{"formula": "low-density non-crystalline InGaZnO4 (mass density 5.53 g/cm³)", "case": "interstitial H (charge 0; as H on metal; nearest metals Zn at 1.8 Å, In at 2.2 Å, In at 3.0 Å, Zn at 3.1 Å and Zn at 3.3 Å)", "xc": "LAK on r2SCAN geometries", "remark": "not checked against measurements; a learned potential made the glass; the structure isn't a minimum in HSE06; this form is never the stable one in HSE06", "standard deviation σ of the entire In, Ga and H hyperfine pattern in ESR [mT]": 23.9, "residual In, Ga and H hyperfine-induced ESR width without the dominant nucleus (SD of the full spectrum about its centre) [mT]": 18.7, "participation ratio P of the spin distribution (~170-atom cell, whole cell = 1)": 0.027}
{"formula": "amorphous In-Ga-Zn oxide (In:Ga:Zn = 3:1:1)", "case": "O vacancy holding one H (charge 0; as H on metal; the missing O was bonded to 3 In; nearest metals In at 1.9 Å, In at 2.1 Å, In at 2.5 Å, Zn at 2.6 Å and In at 3.6 Å)", "xc": "LAK on r2SCAN geometries", "remark": "not checked against measurements; a learned potential made the glass; this form is never the stable one in HSE06", "standard deviation σ of the entire In, Ga and H hyperfine pattern in ESR [mT]": 311.0, "residual In, Ga and H hyperfine-induced ESR width without the dominant nucleus (SD of the full spectrum about its centre) [mT]": 173.0, "participation ratio P of the spin distribution (~170-atom cell, whole cell = 1)": 0.046}